Calculated properties

trigonal ordered Hf0.75Ti0.25As (space group P3m1) / LDA / near-Fermi-level density of states (DOS, window half-width ≈ 0.4 eV): 0.382 states/eV per atom
rhombohedral KLiNb2O6 (space group R3) / vdW-DF-cx / ω_max(Γ) of the simulation cell: 896.2 cm⁻¹
In3Al4P6As (space group Cm), Ge substituting for Al (site 3 of 4), 1 in 12 / HSE06 (remark: doubtful) / ΔE_sub: 2.4 eV
orthorhombic BaO2 (space group Pnma) / AM05 (remark: doubtful: it includes the strain energy of another functional's geometry) / ΔH_f: -1.8 eV/atom; vs lab value: BaO2 (tetragonal, I4/mmm): formation enthalpy = -630 kJ/mol, or -2.18 eV/atom (298 K)